{"formula": "Ba2MgH6", "sg": "P-3m1", "xc": "r²SCAN", "ρ_calc [g/cc]": 3.99, "energy above the convex hull of competing phases [meV/atom]": -23, "cohesive energy E_c [eV atom⁻¹]": 2.77}
{"formula": "Sr₂Sc₂B₂O₅(BO₃)₂", "sg": "P1̄, #2", "xc": "r²SCAN", "ρ_calc [g/cc]": 3.65, "energy above the convex hull of competing phases [meV/atom]": 0, "cohesive energy E_c [eV atom⁻¹]": 6.73}
{"formula": "Ba₂TiPoO₆", "sg": "Fm3̄m, #225", "xc": "HSE", "net magnetization [μB per atom]": 0.00}
{"formula": "Sr4Cu3ScO8", "sg": "P4/mnc", "xc": "a study of an altermagnet's splitting in HSE06 (with r2SCAN's k-mesh correction)", "remark": "from a coarse k-mesh", "average altermagnetic splitting ⟨ΔE⟩ from HSE06 [eV]": 0.066}